## europium(II) sulfide in Fm-3m, cubic, (001) surface, thickness t = 11.4 Å
DFT-PBE results
magnetic moment: 3.48 μB per atom

## LiGd₃Ag₄ in Im-3m, cubic
WC results
magnetic moment: 2.76 μB per atom

## rutile molybdenum dioxide, (100) surface, thickness t = 11.5 Å
DFT-PBE results
magnetic moment: 0.28 μB per atom

## Fe2PtPd in I4/mmm, (100) surface, 7.6 Å film
r²SCAN+rVV10 results
magnetic moment: 1.78 μB per atom

## Mo₁₂CoPtAl₂ in Fm-3, cubic
DFT-PBE results
magnetic moment: 0.04 μB per atom

## NiFe in P4/nmm, tetragonal, (110) surface, thickness t = 7.0 Å
DFT (LDA) results
magnetic moment: 1.69 μB per atom

## hexagonal iron(II) selenide in P6₃/mmc, hexagonal, (11-20) surface, thickness t = 7.7 Å
DFT-PBE results
magnetic moment: 1.77 μB per atom

## europium selenide in Fm-3m, cubic
DFT-PBE results
magnetic moment: 3.50 μB per atom
measured: saturation moment per atom = 3.5 μB (rock salt, 0 K, saturation magnetisation)

## L21 TiCo₂Mn
DFT-PBE results
magnetic moment: 1.24 μB per atom

## VSeTe in P-3m1, trigonal
PBE+D3(BJ) results
magnetic moment: 0.30 μB per atom

## O3-type sodium chromium disulfide in R-3m, rhombohedral, (11-20) surface, thickness t = 7.1 Å
BLYP results
magnetic moment: 0.75 μB per atom

## MgFeClI2Br, sheet
DFT-PBEsol results
magnetic moment: 0.67 μB per atom

## KMnFeAs₂ in Cmme, orthorhombic, (110) surface, thickness t = 4.9 Å
DFT-PBEsol results
magnetic moment: 0.91 μB per atom

## CdCoO₂ in R-3m, rhombohedral, (10-10) surface, thickness t = 4.4 Å
DFT-PBEsol results
magnetic moment: 0.60 μB per atom

## fcc cobalt, (001) surface, thickness t = 5.2 Å
rev-vdW-DF2 results
magnetic moment: 1.75 μB per atom

## Fe3CoNi2 in Pmmm, (110) surface, 4.1 Å film
DFT-PBE results
magnetic moment: 1.95 μB per atom